* Cu2Zn3As4O16 [P1]: r2SCAN+U share of the heat-carrying phonons' scattering that is by four-phonon collisions at 300 K by the Boltzmann equation in r2SCAN+U 19.8 %
* SbSe2 [Cmc21], (122) surface: r2SCAN+rVV10 surface energy 0.36 J/m2
* TaCuS3 [Pnma], (103) surface: DFT-r2SCAN surface energy 0.27 J/m2
* Zn4MoTi5 [P4/mmm]: DFT-r2SCAN formation energy -0.23 eV/atom
* RhCa [Cmcm]: DFT-r2SCAN (remark: the magnetic order is undecided) net magnetic moment 0.00 μB/atom
* CdBi4Te7 [P-3m1]: HSE06+D3 calculated least direct gap 0.70 eV, density 8.11 g/cm³, energy above competing phases 7 meV/atom
* Cd3PI3 [Cmc21]: DFT-r2SCAN net magnetic moment 0.00 μB/atom
* IrFe [Pmma], spin-restricted: DFT-r2SCAN density 16.97 g/cm³, cohesive energy 5.63 eV/atom, states at Fermi level 1.184 per eV per atom